Calculated properties

a-SiO2 (4.1 OH/nm²), Si atom (in C4H10O2Si; bonded to 2 O, and to 2 O of the surface) of the adsorbed product of the step O-H* + O-Si(OEt)3* → (O)2Si(OEt)2* + EtOH (earlier: Si(OEt)4 binds at O-H and loses OEt as EtOH), at a coverage of 0.69/nm² by HSE06 ΔSCF on r²SCAN+rVV10 geometries (remark: its lab check passed, but had no case like this; one small patch, and a learned potential made the glass; the surface is metastable, as it has a lower form; the product may have lower forms) -> BE(Si 2p3/2) relative to E_vac of the surface prior to adsorption (single-line experimental calibration) 108.65 eV, Si 2p3/2 binding energy shift relative to the substrate peak -0.26 eV
Cl/Si(100)-(2×1) (1 ML, one Cl per dimer atom), surface Si atom (bonded to Cl and 2 Si, and to O of the adsorbate; 1.9 Å below the adsorbate-free surface's top heavy atom) beside reacted EtCOOH (inserted into a surface Si-Si bond), at a coverage of 0.85/nm² by r²SCAN ΔSCF on r²SCAN+rVV10 geometries (remark: other products may be lower) -> BE(Si 2p3/2) relative to E_vac of the surface prior to adsorption (single-line experimental calibration) 106.43 eV, Si 2p3/2 binding energy shift relative to the substrate peak 1.51 eV, Si 2p3/2 CLS in the initial-state approximation, relative to the substrate peak 0.94 eV, final-state (screening) contribution to the Si 2p3/2 binding energy shift from the substrate line 0.57 eV
clean CoSi2(111) surface with Si–Co–Si trilayer termination, Si atom (in F3Si; bonded to 3 F, and to Co of the surface) of reacted SiF4 (split into F3Si (on Co) and F (on Si)), at a coverage of 0.91/nm² by r²SCAN ΔSCF on r²SCAN+rVV10 geometries (remark: its lab check passed, but had no case like this; other products may be lower) -> Si 2p3/2 core-electron binding energy (CEBE) from E_F on a scale anchored to one measured line 101.44 eV, Si 2p3/2 binding energy shift relative to the substrate peak 2.06 eV, Si 2p3/2 CLS in the initial-state approximation, relative to the substrate peak 0.61 eV, final-state (screening) contribution to the Si 2p3/2 binding energy shift from the substrate line 1.45 eV
NiSi(010) (clean surface, Pnma indexing, b = shortest axis), surface Si atom (bonded to 4 Ni and Si, and to F of the adsorbate; 0.1 Å above the adsorbate-free surface's top heavy atom; one of 2 alike) beside reacted F2 (split into 2 × F (on Si)), at a coverage of 0.89/nm² by PBEsol ΔSCF on r²SCAN+rVV10 geometries (remark: its lab check passed, but had no case like this; the thin slab distorts; the surface is metastable, as it has a lower form; other products may be lower) -> Si 2p3/2 core-electron binding energy (CEBE) from E_F on a scale anchored to one measured line 100.15 eV, Si 2p3/2 binding energy shift relative to the substrate peak 0.39 eV
amorphous Si2N2O with 1.7 NH2, 3.4 OH and 3.4 NH per nm² by r²SCAN ΔSCF on r²SCAN+rVV10 geometries (remark: its lab check passed, but had no case like this; one small patch, and a learned potential made the glass; the surface is metastable, as it has a lower form) -> E_B(Si 2p3/2) (interior site ~5 Å deep, E_vac = 0, calibrated to one experimental line) 106.66 eV, E_B(N 1s) (interior site ~5 Å deep, E_vac = 0, calibrated to one experimental line) 402.20 eV, E_B(O 1s) (interior site ~5 Å deep, E_vac = 0, calibrated to one experimental line) 536.35 eV
bare Ru(0001) surface, Si atom (in C8H20N2Si; bonded to 2 N, and to 2 Ru of the surface) of reacted SiH2(NHtBu)2 (split into C8H21N2Si (on Ru) and H (on Ru)), at a coverage of 0.63/nm² by RPBE ΔSCF on r²SCAN+rVV10 geometries (remark: its lab check passed, but had no case like this; other products may be lower) -> Si 2p3/2 core-electron binding energy (CEBE) from E_F on a scale anchored to one measured line 100.19 eV
clean Ge(100)-p(2×2) with buckled dimers, Si atom (in H8NSi3; bonded to 3 H and N; Si-N 1.75 Å) of reacted trisilylamine (split into H8NSi3 (on Ge) and H (on Ge)), at a coverage of 0.78/nm² by PBEsol ΔSCF on r²SCAN+rVV10 geometries (remark: its lab check passed, but had no case like this; other products may be lower) -> BE(Si 2p3/2) relative to E_vac of the surface prior to adsorption (single-line experimental calibration) 105.96 eV